First-principles data

Q: What does r²SCAN on HSE06 geometries give for N on B's site next to O on N's site in h-BN in P63/mmc (at the measured lattice, charge 0, spin 1/2, about Cs symmetry, nucleus: B with 3 N at 1.44 to 1.45 Å, 3.12 Å from the atom with the most spin, mean of 2 alike) (remark: in a test radical the isotropic part was over 25% off the all-electron value)?
A: The isotropic ¹¹B hyperfine coupling a is -0.04 MHz and the axial ¹¹B hyperfine coupling b (A∥ = a + 2b) is 0.69 MHz.